DFT results

Q: What does r²SCAN give for Ta$_{2}$V$_{2}$C$_{3}$ (001) in C2/m, no. 12 (10.0-Å-thick slab)?
A: The surface energy γ is 2.39 J/m^2.

Task: estimate the HSE06 result for the (110) surface of MnCo3B2 in Fmm2 (3.6 Å film) (remark: doubtful: it includes the strain energy of another functional's geometry).
Answer: surface energy γ 2.04 J/m^2

Q: What does MACE-MPA-0 (machine-learned potential) give for the (110) surface of ScPd2Pb in Fm-3m (4.7 Å film)?
A: The surface energy γ is 0.73 J/m^2.

Task: estimate the HSE06 result for PuOCl (100) in P4/nmm, no. 129 (7.9-Å-thick slab) (remark: doubtful: it includes the strain energy of another functional's geometry).
Answer: surface energy γ 0.51 J/m^2

Task: estimate the r²SCAN+SOC result for the (11-20) surface of YGa3Al2 in P-3m1 (11.3 Å film) (remark: doubtful: it includes the strain energy of another functional's geometry).
Answer: surface energy γ 1.03 J/m^2

Q: What does PET-MAD-S 1.6 (machine-learned potential) give for Ba$_{8}$Ca (100) in I4/mmm, no. 139 (6.4-Å-thick slab)?
A: The surface energy γ is 0.34 J/m^2.

Task: estimate the PBEsol result for the (110) surface of Cu2ZrS3 in C2/m (10.9 Å film).
Answer: surface energy γ 0.62 J/m^2

Q: What does LDA give for BaCuAlSi$_{2}$ (100) in I$\bar{4}$m2, no. 119 (4.3-Å-thick slab) (remark: doubtful: it includes the strain energy of another functional's geometry)?
A: The surface energy γ is 0.96 J/m^2.

Task: estimate the r²SCAN result for TiVCrMn (110) in P4mm, no. 99 (6.1-Å-thick slab) (remark: doubtful: the cells may be in different spin or electronic states, so their differences needn't come from the stated change).
Answer: surface energy γ 2.00 J/m^2

Task: estimate the vdW-DF2 result for KZrF$_{5}$ (001) in Immm, no. 71 (13.7-Å-thick slab) (remark: doubtful: it includes the strain energy of another functional's geometry).
Answer: surface energy γ 0.21 J/m^2

Q: What does HSEsol give for Ni$_{6}$GeTe$_{2}$ (100) in I4mm, no. 107 (7.4-Å-thick slab) (remark: doubtful: it includes the strain energy of another functional's geometry)?
A: The surface energy γ is 1.27 J/m^2.

Q: What does r²SCAN give for Mg$_{3}$Rh$_{2}$NiIn$_{3}$ (10$\bar{1}$0) in P$\bar{6}$2m, no. 189 (6.5-Å-thick slab)?
A: The surface energy γ is 1.33 J/m^2.

Task: estimate the PBEsol result for Y$_{3}$Pt$_{2}$Ni (010) in P2$_{1}$/m, no. 11 (8.7-Å-thick slab).
Answer: surface energy γ 1.48 J/m^2

Task: estimate the LDA result for Mo$_{2}$Cr (0001) in P$\bar{3}$m1, no. 164 (7.9-Å-thick slab) (remark: doubtful: it includes the strain energy of another functional's geometry).
Answer: surface energy γ 3.58 J/m^2

Task: estimate the r²SCAN+SOC result for the (010) surface of Ba2Si in Pnma (10.5 Å film) (remark: doubtful: it includes the strain energy of another functional's geometry).
Answer: surface energy γ 0.49 J/m^2

Task: estimate the PBEsol result for Ag$_{2}$HgSiS$_{3}$Se (010) in Cm, no. 8 (11.8-Å-thick slab).
Answer: surface energy γ 0.34 J/m^2

Q: What does r²SCAN give for the (100) surface of Y2Sb in P4/nmm (11.0 Å film)?
A: The surface energy γ is 1.03 J/m^2.

Task: estimate the PBEsol result for Mg$_{4}$Rh$_{2}$Ag$_{3}$ (0001) in P$\bar{3}$m1, no. 164 (8.4-Å-thick slab).
Answer: surface energy γ 1.26 J/m^2

Task: estimate the r²SCAN result for KTaN$_{2}$ (110) in I$\bar{4}$2d, no. 122 (4.1-Å-thick slab).
Answer: surface energy γ 1.78 J/m^2

Q: What does r²SCAN give for Pt$_{5}$NiGeSi$_{2}$ (100) in I$\bar{4}$m2, no. 119 (7.8-Å-thick slab)?
A: The surface energy γ is 1.49 J/m^2.

Q: What does HSE06 give for Rb$_{2}$Au$_{2}$SeTe (010) in Amm2, no. 38 (3.5-Å-thick slab) (remark: doubtful: the cells may differ in a second way, such as a distortion that only some of them made, so their differences needn't come from the stated change)?
A: The surface energy γ is 0.16 J/m^2.

Q: What does PBEsol give for the (010) surface of Ag5In4 in P-1 (9.1 Å film)?
A: The surface energy γ is 0.78 J/m^2.

Q: What does BEEF-vdW give for Al$_{2}$PSb (110) in I$\bar{4}$2d, no. 122 (6.2-Å-thick slab) (remark: doubtful: it includes the strain energy of another functional's geometry)?
A: The surface energy γ is 0.79 J/m^2.

Q: What does PBEsol give for the (101) surface of Fe2PtAl3 in P4/mmm (11.0 Å film)?
A: The surface energy γ is 2.40 J/m^2.

Q: What does HSE06 give for Y$_{4}$RuCu$_{2}$Zn (11$\bar{2}$0) in R$\bar{3}$m, no. 166 (4.9-Å-thick slab) (remark: doubtful: it includes the strain energy of another functional's geometry)?
A: The surface energy γ is 1.05 J/m^2.

Q: What does vdW-DF2 give for ZnO (100) in Pbca, no. 61 (8.2-Å-thick slab) (remark: doubtful: it includes the strain energy of another functional's geometry)?
A: The surface energy γ is 0.73 J/m^2.

Task: estimate the EAM (force field) result for TaMo$_{6}$ (100) in I4/mmm, no. 139 (6.3-Å-thick slab).
Answer: surface energy γ 2.48 J/m^2

Task: estimate the HSE06 result for Zr$_{2}$N$_{2}$O (100) in I4/mmm, no. 139 (6.0-Å-thick slab).
Answer: surface energy γ 1.14 J/m^2

Task: estimate the PBEsol result for the (010) surface of BaPt2GeBi in P21/m (7.0 Å film).
Answer: surface energy γ 0.75 J/m^2

Task: estimate the HISS result for the (0001) surface of Pt3Te8 in R-3 (7.2 Å film) (remark: doubtful: it includes the strain energy of another functional's geometry).
Answer: surface energy γ 0.30 J/m^2

Task: estimate the PBEsol result for the (010) surface of Ca2FeMoO6 in P21/c (5.5 Å film).
Answer: surface energy γ 1.02 J/m^2

Q: What does PBEsol give for NiAs-type PdTe (10$\bar{1}$0) (14.4-Å-thick slab)?
A: The surface energy γ is 0.57 J/m^2.